DFT results

V_O–N complex near the a-Al2O3/a-InGaZnO4 interface (a-Al2O3 side of interface 1, d = 0.6 Å) was studied in r2SCAN (remark: one site in one model; a lower structure may be missing; includes a wider rearrangement of the stack; not checked against measurements), where its binding energy (positive if bound) relative to a free N atom (charge +2 before and after) equals 1.13 eV and its binding energy (positive if bound) relative to a free N atom (Fermi level at mid-gap of amorphous InGaZnO4) equals 1.13 eV.
Within HSE06, an O vacancy with added N near the interface of amorphous Al2O3 on amorphous InGa3Zn2O8 (0.7 Å into the amorphous Al2O3 from interface 1) (remark: one site in one model; a lower structure may be missing; a lower electronic state wasn't relaxed; includes a wider rearrangement of the stack; its depth differs with its charge; not checked against measurements) is found to have a binding energy (positive if bound) relative to a free N atom (Fermi level at the VBM of amorphous InGa3Zn2O8) of 1.98 eV.
an O vacancy with added N near the interface of amorphous SiO2 on amorphous InGaZnO4 (3.3 Å into the amorphous InGaZnO4 from interface 1) was studied in HSE06 (remark: one site in one model; includes a wider rearrangement of the stack; not checked against measurements), where its binding energy (positive if bound) relative to a free N atom (charge 0 before and after) equals 3.47 eV.
Within HSE06, a V_O–N complex near the a-Al2O3/bixbyite In2O3(001) interface (a-Al2O3 side of interface 1, d = 0.1 Å) (remark: one site in one model; a nearby site is lower; a lower state of another sort isn't counted; a lower structure may be missing; includes a wider rearrangement of the stack; not checked against measurements) is found to have a binding energy (positive if bound) relative to a free N atom (charge +2 before and after) of 3.45 eV.
V_O–N complex near the a-HfO2/a-InGa3Zn2O8 interface (a-HfO2 side of interface 1, d = 1.0 Å) was studied in HSE06 (remark: one site in one model; includes a wider rearrangement of the stack; a lower structure may be missing; not checked against measurements), where its binding energy (positive if bound) relative to a free N atom (charge +2 before and after) equals 1.72 eV, its binding energy (positive if bound) relative to a free N atom (Fermi level at the VBM of amorphous InGa3Zn2O8) equals 6.64 eV, its binding energy (positive if bound) relative to a free N atom (Fermi level at mid-gap of amorphous InGa3Zn2O8) equals 3.78 eV and its binding energy (positive if bound) relative to a free N atom (Fermi level at the CBM of amorphous InGa3Zn2O8) equals 3.29 eV.
an O vacancy with added N near the interface of amorphous Al2O3 on amorphous In3GaZn2O8 (2.6 Å into the amorphous In3GaZn2O8 from interface 1) was studied in HSE06 (remark: one site in one model; the defect moves or rebonds away from this site; a lower structure may be missing; includes a wider rearrangement of the stack; not checked against measurements), where its binding energy (positive if bound) relative to a free N atom (charge +2 before and after) equals 2.43 eV, its binding energy (positive if bound) relative to a free N atom (Fermi level at the VBM of amorphous In3GaZn2O8) equals 3.65 eV and its binding energy (positive if bound) relative to a free N atom (Fermi level at mid-gap of amorphous In3GaZn2O8) equals 2.52 eV.
V_O–N complex near the a-Al2O3/a-InGaZn4O7 interface (a-Al2O3 side of interface 1, d = 0.2 Å) was studied in r2SCAN (remark: one site in one model; a nearby site is lower; a lower state of another sort isn't counted; a lower structure may be missing; not checked against measurements), where its binding energy (positive if bound) relative to a free N atom (Fermi level at the VBM of amorphous InGaZn4O7) equals 1.93 eV, its binding energy (positive if bound) relative to a free N atom (Fermi level at mid-gap of amorphous InGaZn4O7) equals 3.23 eV and its binding energy (positive if bound) relative to a free N atom (Fermi level at the CBM of amorphous InGaZn4O7) equals 5.21 eV.
Within HSE06, V_O–N complex near the a-Al2O3/a-SiO2 interface (a-Al2O3 side of interface 1, d = 0.6 Å) (remark: one site in one model; not checked against measurements) is found to have a binding energy (positive if bound) relative to a free N atom (charge 0 before and after) of 4.71 eV and a binding energy (positive if bound) relative to a free N atom (Fermi level at mid-gap of amorphous Al2O3) of 4.71 eV.